Compound  System  Method  Remark  Result
interstitial O near the Al2O3/Al0.25Ga0.75N(0001) interface  0.5 Å into the Al0.25Ga0.75N from interface 1, the Ga face, (0001), of Al0.25Ga0.75N against Al2O3, bonded to 1 Al + 3 Ga at charge +2, bonded to 1 Al + 2 Ga at charge -2  DFT-HSE06  one site in one model; includes a wider rearrangement of the stack; the defect moves or rebonds away from this site; this method missed its lab check; includes rebonding  defect transition level above the valence band of Al0.25Ga0.75N for charge +2 → +1, without lattice relaxation after the transition 2.39 eV; reorganization energy in the final charge state, q = +2 → +1 1.49 eV; defect transition level above the valence band of Al0.25Ga0.75N for charge +1 → +2, without lattice relaxation after the transition -0.31 eV; reorganization energy in the final charge state, q = +1 → +2 1.21 eV; 1D configuration coordinate offset ΔQ, charge states +2/+1 6.3 amu^½ Å
near-interface V_N, SiO2 on the polar faces of Al0.25Ga0.75N  5.9 Å into the Al0.25Ga0.75N from interface 2, the N face, (000-1), of Al0.25Ga0.75N against SiO2, at a site bonded to 2 Al + 2 Ga  DFT-HSE06  one site in one model; this method missed its lab check; includes rebonding  defect transition level above the valence band of Al0.25Ga0.75N for charge 0 → -1, without lattice relaxation after the transition 4.22 eV; reorganization energy in the final charge state, q = 0 → -1 0.79 eV; defect transition level above the valence band of Al0.25Ga0.75N for charge -1 → 0, without lattice relaxation after the transition 2.61 eV; reorganization energy in the final charge state, q = -1 → 0 0.83 eV; 1D configuration coordinate offset ΔQ, charge states 0/-1 7.1 amu^½ Å